Simulation summary

We ran a search for surface states (r2SCAN+rVV10) on MgHg2CdSe4 (I-42m) and found that its calculated extension of empty surface states into the gap from the conduction band edge is 0.00 eV, its calculated extension of filled surface states into the gap from the valence band edge is 0.00 eV and its calculated total in-gap energy width of surface states is 0.00 eV.
We ran a search for surface states (r2SCAN) on Zn2Sn2Sb3P (C2) (remark: may differ on a face or cut of like energy; a learned potential puts a cut that couldn't be used 0.09 J/m² lower; a narrow gap among heavy atoms, without spin-orbit coupling) and found that its calculated extension of empty surface states into the gap from the conduction band edge is 0.00 eV, its calculated extension of filled surface states into the gap from the valence band edge is 0.00 eV and its calculated total in-gap energy width of surface states is 0.00 eV.
When BaAu2O4 (I4_1/a) is calculated with a search for surface states (r2SCAN) (remark: may differ on a face or cut of like energy), the calculated extension of empty surface states into the gap from the conduction band edge is 0.01 eV, the calculated extension of filled surface states into the gap from the valence band edge is 0.41 eV and the calculated total in-gap energy width of surface states is 0.42 eV.
When spinel magnesium orthogermanate is calculated with a search for surface states (r2SCAN), the calculated extension of empty surface states into the gap from the conduction band edge is 0.00 eV, the calculated extension of filled surface states into the gap from the valence band edge is 1.47 eV and the calculated total in-gap energy width of surface states is 1.47 eV.
When wurtzite-stannite copper cadmium germanium sulfide is calculated with a search for surface states (r2SCAN), the calculated extension of empty surface states into the gap from the conduction band edge is 0.00 eV, the calculated extension of filled surface states into the gap from the valence band edge is 0.00 eV and the calculated total in-gap energy width of surface states is 0.00 eV.
We ran a search for surface states (r2SCAN) on wulfenite (PbMoO4) (I41/a) (remark: may differ on a face or cut of like energy) and found that its calculated extension of empty surface states into the gap from the conduction band edge is 0.07 eV, its calculated extension of filled surface states into the gap from the valence band edge is 0.06 eV and its calculated total in-gap energy width of surface states is 0.13 eV.
When spinel tin nitride is calculated with a search for surface states (r2SCAN) (remark: may differ on a face or cut of like energy), the calculated extension of empty surface states into the gap from the conduction band edge is 0.00 eV, the calculated extension of filled surface states into the gap from the valence band edge is 0.96 eV and the calculated total in-gap energy width of surface states is 0.96 eV.
When dicalcium silicate (Fd-3m) is calculated with a search for surface states (r2SCAN), the calculated extension of empty surface states into the gap from the conduction band edge is 0.00 eV, the calculated extension of filled surface states into the gap from the valence band edge is 0.14 eV and the calculated total in-gap energy width of surface states is 0.14 eV.
We ran a search for surface states (r2SCAN) on Ba3In2O5Cl2 (I4/mmm) and found that its calculated extension of empty surface states into the gap from the conduction band edge is 0.00 eV, its calculated extension of filled surface states into the gap from the valence band edge is 0.00 eV and its calculated total in-gap energy width of surface states is 0.00 eV.
We ran a search for surface states (r2SCAN) on strontium metaniobate (P2_1/c) and found that its calculated extension of empty surface states into the gap from the conduction band edge is 0.00 eV, its calculated extension of filled surface states into the gap from the valence band edge is 0.44 eV and its calculated total in-gap energy width of surface states is 0.44 eV.
We ran a search for surface states (r2SCAN+rVV10) on stannite Cu2ZnGeS4 (I-42m) and found that its calculated extension of empty surface states into the gap from the conduction band edge is 0.00 eV, its calculated extension of filled surface states into the gap from the valence band edge is 0.00 eV and its calculated total in-gap energy width of surface states is 0.00 eV.
We ran a search for surface states (r2SCAN) on delafossite CuNbN2 (remark: the crystal distorts in a learned potential) and found that its calculated extension of empty surface states into the gap from the conduction band edge is 0.00 eV, its calculated extension of filled surface states into the gap from the valence band edge is 0.00 eV and its calculated total in-gap energy width of surface states is 0.00 eV.
When Ga2SnTe (I-42d) is calculated with a search for surface states (r2SCAN) (remark: may differ on a face or cut of like energy; a narrow gap among heavy atoms, without spin-orbit coupling), the calculated extension of empty surface states into the gap from the conduction band edge is 0.00 eV, the calculated extension of filled surface states into the gap from the valence band edge is 0.00 eV and the calculated total in-gap energy width of surface states is 0.00 eV.
We ran a search for surface states (r2SCAN+rVV10) on BiInSe (Pnma) (remark: may differ on a face or cut of like energy) and found that its calculated extension of empty surface states into the gap from the conduction band edge is 0.00 eV, its calculated extension of filled surface states into the gap from the valence band edge is 0.04 eV and its calculated total in-gap energy width of surface states is 0.04 eV.
We ran a search for surface states (r2SCAN+rVV10) on TlHoS2 (R-3m) (remark: 4f levels left out) and found that its calculated extension of empty surface states into the gap from the conduction band edge is 0.00 eV, its calculated extension of filled surface states into the gap from the valence band edge is 0.00 eV and its calculated total in-gap energy width of surface states is 0.00 eV.
We ran a search for surface states (r2SCAN) on PrB2O4Cl (P-1) (remark: 4f levels left out) and found that its calculated extension of empty surface states into the gap from the conduction band edge is 0.12 eV, its calculated extension of filled surface states into the gap from the valence band edge is 0.04 eV and its calculated total in-gap energy width of surface states is 0.16 eV.
We ran a search for surface states (r2SCAN+rVV10) on CuAu-ordered Ga2SbAs (P-4m2) (remark: may differ on a face or cut of like energy) and found that its calculated extension of empty surface states into the gap from the conduction band edge is 0.00 eV, its calculated extension of filled surface states into the gap from the valence band edge is 0.00 eV and its calculated total in-gap energy width of surface states is 0.00 eV.
We ran a search for surface states (r2SCAN) on BaZrN2 (P4/nmm) and found that its calculated extension of empty surface states into the gap from the conduction band edge is 0.16 eV, its calculated extension of filled surface states into the gap from the valence band edge is 0.00 eV and its calculated total in-gap energy width of surface states is 0.16 eV.
When T2-MgAl2C2 (P-3m1) is calculated with a search for surface states (r2SCAN), the calculated extension of empty surface states into the gap from the conduction band edge is 0.04 eV, the calculated extension of filled surface states into the gap from the valence band edge is 0.00 eV and the calculated total in-gap energy width of surface states is 0.04 eV.
When InSiSe3 (P-31m) is calculated with a search for surface states (r2SCAN+rVV10), the calculated extension of empty surface states into the gap from the conduction band edge is 0.00 eV, the calculated extension of filled surface states into the gap from the valence band edge is 0.00 eV and the calculated total in-gap energy width of surface states is 0.00 eV.
We ran a search for surface states (r2SCAN) on BeCdGe2P4 (I-4) and found that its calculated extension of empty surface states into the gap from the conduction band edge is 0.00 eV, its calculated extension of filled surface states into the gap from the valence band edge is 0.06 eV and its calculated total in-gap energy width of surface states is 0.06 eV.
When Cd3BeS4 (I-42m) is calculated with a search for surface states (r2SCAN) (remark: may differ on a face or cut of like energy), the calculated extension of empty surface states into the gap from the conduction band edge is 0.00 eV, the calculated extension of filled surface states into the gap from the valence band edge is 0.00 eV and the calculated total in-gap energy width of surface states is 0.00 eV.
When Ga4SnSb2Te (I-42m) is calculated with a search for surface states (r2SCAN) (remark: may differ on a face or cut of like energy; a narrow gap among heavy atoms, without spin-orbit coupling), the calculated extension of empty surface states into the gap from the conduction band edge is 0.00 eV, the calculated extension of filled surface states into the gap from the valence band edge is 0.00 eV and the calculated total in-gap energy width of surface states is 0.00 eV.
When AgCuCdSiTe4 (I-4) is calculated with a search for surface states (r2SCAN+rVV10) (remark: may differ on a face or cut of like energy), the calculated extension of empty surface states into the gap from the conduction band edge is 0.14 eV, the calculated extension of filled surface states into the gap from the valence band edge is 0.00 eV and the calculated total in-gap energy width of surface states is 0.14 eV.
When trirutile zinc antimonate is calculated with a search for surface states (r2SCAN) (remark: may differ on a face or cut of like energy), the calculated extension of empty surface states into the gap from the conduction band edge is 0.05 eV, the calculated extension of filled surface states into the gap from the valence band edge is 0.67 eV and the calculated total in-gap energy width of surface states is 0.72 eV.
We ran a search for surface states (r2SCAN+rVV10) on AgCuGa2Te2Se2 (C2) (remark: may differ on a face or cut of like energy) and found that its calculated extension of empty surface states into the gap from the conduction band edge is 0.00 eV, its calculated extension of filled surface states into the gap from the valence band edge is 0.00 eV and its calculated total in-gap energy width of surface states is 0.00 eV.
We ran a search for surface states (r2SCAN+rVV10) on lead hexaselenohypodiphosphate (P2_1/c) (remark: may differ on a face or cut of like energy) and found that its calculated extension of empty surface states into the gap from the conduction band edge is 0.05 eV, its calculated extension of filled surface states into the gap from the valence band edge is 0.00 eV and its calculated total in-gap energy width of surface states is 0.05 eV.
We ran a search for surface states (r2SCAN+rVV10) on BaBe2N2 (I4/mcm) and found that its calculated extension of empty surface states into the gap from the conduction band edge is 0.97 eV, its calculated extension of filled surface states into the gap from the valence band edge is 0.00 eV and its calculated total in-gap energy width of surface states is 0.98 eV.
We ran a search for surface states (r2SCAN) on PtSnS (P2_13) and found that its calculated extension of empty surface states into the gap from the conduction band edge is 0.03 eV, its calculated extension of filled surface states into the gap from the valence band edge is 0.19 eV and its calculated total in-gap energy width of surface states is 0.21 eV.
We ran a search for surface states (r2SCAN+rVV10) on Mg4Te3Se (P-43m) and found that its calculated extension of empty surface states into the gap from the conduction band edge is 0.00 eV, its calculated extension of filled surface states into the gap from the valence band edge is 0.10 eV and its calculated total in-gap energy width of surface states is 0.10 eV.
When Sn2Sb2Te5 (P-3m1) is calculated with a search for surface states (r2SCAN), the calculated extension of empty surface states into the gap from the conduction band edge is 0.00 eV, the calculated extension of filled surface states into the gap from the valence band edge is 0.00 eV and the calculated total in-gap energy width of surface states is 0.00 eV.
We ran a search for surface states (r2SCAN) on calcium indate (Fd-3m) and found that its calculated extension of empty surface states into the gap from the conduction band edge is 0.04 eV, its calculated extension of filled surface states into the gap from the valence band edge is 0.31 eV and its calculated total in-gap energy width of surface states is 0.34 eV.